First-principles data

* cubic ordered Mg$_{0.75}$Cd$_{0.25}$S (P$\bar{4}$3m, cubic), Tl on the Cd site (TlCd), on 1 of 8 sublattice sites: r2SCAN substitutional energy 1.84 eV
* tetragonal MgRh$_{2}$NiC (magnesium rhodium nickel carbide) (P4/mmm, tetragonal), neutral vacant Rh site (VRh), cell size N$_{atoms}$ = 30: PBEsol (remark: doubtful: the average over energy may be far from the value at the Fermi level itself, and can even change the other way) DOS within ~0.4 eV of E$_{F}$ 0.418 states/eV per atom